Simulation summary

[r²SCAN] SrAlPt2Ga4 [Amm2]: crystal density = 8.813 g/cm³, average nearest-neighbor distance = 2.616 Å, unit-cell edge length a = 7.234 Å, unit-cell parameter b = 4.214 Å, cell parameter along the c axis = 9.687 Å, avg. NN distance at the Al site (13 neighbors) = 3.080 Å
[SevenNet-0 (machine-learned potential)] Ti4AuZnC2 [P-6m2]: G_VRH = 54.88 GPa, modulus of elasticity (Hill average) = 141.9 GPa, C11 = 199.5 GPa, C12 = 75.38 GPa, C13 = 76.54 GPa, C33 = 175.3 GPa
[AM05] Sr2ZnO2Cl2 [C2/m]: lowest optical-branch frequency at the BZ center (negative for an imaginary mode) = 68.54 1/cm
[evGW0@r²SCAN] KTaAs2 [I-42d]: calculated minimum direct band gap = 1.363 eV
[HSE] Cd2Zr3O8 [C2/m], -2.4% uniaxial strain along [001]: calculated band gap Eg = 4.89 eV
[PET-MAD-S 1.6 (machine-learned potential)] Mg2La2Pd [I4/mmm], +3% biaxial strain in the (001) plane: lowest optical-branch frequency at the BZ center (negative for an imaginary mode) = 33.85 1/cm
[r²SCAN] Ga2AlNSb2 [P3m1] (remark: without LO-TO splitting): maximum zone-center phonon frequency (no LO-TO splitting) = 592 1/cm
[r²SCAN] Mo6AlGe [Pm-3]: average DOS within approximately ±0.4 eV of the Fermi level = 0.451 states/eV per atom, G_VRH = 131.8 GPa, modulus of elasticity (Hill average) = 335.5 GPa, highest Γ-point phonon frequency of the simulation cell = 350.9 1/cm, Poisson's ratio from the Hill-averaged bulk and shear moduli = 0.273, longitudinal sound speed in the polycrystalline material = 6.742 km/s